indium mononitride(10-10) slab, 12.3 Å thick film
functional: HSE06
ionization potential: 5.7 eV

Pd2In3 in P4/mbm, (100) surface, 3.6 Å film
functional: r²SCAN
mean distance to the nearest neighbour: 2.657 Å
distance between the film's outermost nuclei: 2.589 Å
shortest distance between two atoms: 2.600 Å

TiSc3N4 in Pm-3m
functional: PET-OMat-S (machine-learned potential)
formation energy: -1.9 eV/atom

Ba2N2At(010) slab in C2/c, 6.6 Å thick film
functional: GGA-PBEsol
density of states within about 0.2 eV of the Fermi level: 0.352 states/eV per atom

MoTa2Ti6(11-20) slab in P-3, 11.8 Å thick film
functional: SevenNet-l3i5 (machine-learned potential)
remark: doubtful
surface energy: 1.6 J/m2

Fe8Si in I4/mmm, (100) surface, 10.9 Å film
functional: HSE06
calculated band gap: 0.0 eV

Hf3Ti2Se10 in P-3m1, I substituting for Se (site 3 of 5), 1 in 30
functional: r2SCAN+D3(BJ)
substitution energy: 0.5 eV

Hg2Cd4S3Se3 in Pmm2
functional: SOGGA11
calculated widest gap near the Fermi level: 1.159 eV
calculated gap between filled and empty levels: 1.159 eV